Simulation summary

[PBEsol+DMFT] CrGa₅Ti₆ in Immm, No. 71, (001) slab, d_slab = 12.0 Å: largest long-lived d-shell local moment in the paramagnetic state = 0.496 Bohr magnetons, highest instantaneous on-site magnetic moment of the d electrons = 2.040 Bohr magnetons, quasiparticle mass enhancement factor m*/mb = 1.288
[PBEsol+DMFT] rock-salt InSe in Fm-3m, V substituting for In, 25% V: largest long-lived d-shell local moment in the paramagnetic state = 3.108 Bohr magnetons, highest instantaneous on-site magnetic moment of the d electrons = 3.201 Bohr magnetons
[PBEsol+DMFT] La₂MoO₆ in I4₁/acd, No. 142, substitutional cobalt on the molybdenum site (Co_Mo), site fraction 1/4: largest long-lived d-shell local moment in the paramagnetic state = 0.041 Bohr magnetons, highest instantaneous on-site magnetic moment of the d electrons = 1.407 Bohr magnetons
[PBEsol+DMFT] GaNi₄Zr in F4̄3m, No. 216: largest long-lived d-shell local moment in the paramagnetic state = 0.079 Bohr magnetons, highest instantaneous on-site magnetic moment of the d electrons = 1.024 Bohr magnetons